HfZrTiN3 [Imm2]; PET-OMAD-S (machine-learned potential) (remark: without LO-TO splitting); highest-frequency Γ mode without LO–TO splitting: 583 cm⁻¹
TaNbN2 [P-6m2]; DFT (PBEsol) (remark: without LO-TO splitting); highest-frequency Γ mode without LO–TO splitting: 664 cm⁻¹
ordered Mg0.2Zn0.8Te [R3m, #160]; PET-OMAD-S (machine-learned potential) (remark: without LO-TO splitting); highest-frequency Γ mode without LO–TO splitting: 284 cm⁻¹
Na3PSe4 [P-421c]; PET-OMAD-S (machine-learned potential) (remark: without LO-TO splitting); highest-frequency Γ mode without LO–TO splitting: 427 cm⁻¹
In2CTe [R3m, #160]; DFT (PBE) (remark: without LO-TO splitting); highest-frequency Γ mode without LO–TO splitting: 481 cm⁻¹
FeCoNi2 [P4mm, #99]; DFT (PBEsol) (remark: without LO-TO splitting); highest-frequency Γ mode without LO–TO splitting: 287 cm⁻¹
Mg2PCl [P-6m2, #187]; DFT (PBEsol) (remark: without LO-TO splitting); highest-frequency Γ mode without LO–TO splitting: 340 cm⁻¹
V2MnCoSb2 [R3m]; PET-OMat-S (machine-learned potential) (remark: without LO-TO splitting); highest-frequency Γ mode without LO–TO splitting: 293 cm⁻¹
NiAuSn8 [C222, #21]; DFT-LDA (remark: without LO-TO splitting); highest-frequency Γ mode without LO–TO splitting: 177 cm⁻¹
CsTlClI [P4mm, #99]; DFT (PBEsol) (remark: without LO-TO splitting); highest-frequency Γ mode without LO–TO splitting: 125 cm⁻¹
Zn5S4Te [I-4m2]; SevenNet-l3i5 (machine-learned potential) (remark: without LO-TO splitting); highest-frequency Γ mode without LO–TO splitting: 295 cm⁻¹
EuGaAl2As [P3m1, #156]; MACE-MPA-0 (machine-learned potential) (remark: without LO-TO splitting); highest-frequency Γ mode without LO–TO splitting: 270 cm⁻¹
FePdSi2 [P21, #4]; MACE-MPA-0 (machine-learned potential) (remark: without LO-TO splitting); highest-frequency Γ mode without LO–TO splitting: 375 cm⁻¹
NaBiF4 [R-3m]; SevenNet-0 (machine-learned potential) (remark: without LO-TO splitting); highest-frequency Γ mode without LO–TO splitting: 406 cm⁻¹
CaCdI4 [P2/m]; PET-MAD-S 1.6+D3(BJ) (machine-learned potential) (remark: without LO-TO splitting); highest-frequency Γ mode without LO–TO splitting: 211 cm⁻¹
VFeB2 [Amm2, #38]; SevenNet-0 (machine-learned potential) (remark: doubtful: it relaxed to a cell whose proportions differ from the given one's by over 8%; without LO-TO splitting); highest-frequency Γ mode without LO–TO splitting: 672 cm⁻¹
In3GaAs2Sb2 [Cm, #8]; DFT (PBEsol) (remark: without LO-TO splitting); highest-frequency Γ mode without LO–TO splitting: 243 cm⁻¹
WGeSi [I4mm]; DFT (PBE) (remark: without LO-TO splitting); highest-frequency Γ mode without LO–TO splitting: 360 cm⁻¹
TiNbGe4 [F222, #22]; MACE-MPA-0 (machine-learned potential) (remark: without LO-TO splitting); highest-frequency Γ mode without LO–TO splitting: 278 cm⁻¹
Rb2LiFeF6 [P-3m1, #164]; DFT (PBE) (remark: without LO-TO splitting); highest-frequency Γ mode without LO–TO splitting: 551 cm⁻¹
Fe3Ni2 [C2/m, #12]; EAM (force field) (remark: without LO-TO splitting); highest-frequency Γ mode without LO–TO splitting: 426 cm⁻¹
NaYBi [I4/mmm, #139]; DFT (PBE) (remark: without LO-TO splitting); highest-frequency Γ mode without LO–TO splitting: 185 cm⁻¹
ordered Ta0.25Nb0.75O2 [Cmmm, #65]; MACE-MPA-0 (machine-learned potential) (remark: without LO-TO splitting); highest-frequency Γ mode without LO–TO splitting: 628 cm⁻¹
HfSnS2Se2 [Pm, #6]; PBE+D3(BJ) (remark: without LO-TO splitting); highest-frequency Γ mode without LO–TO splitting: 314 cm⁻¹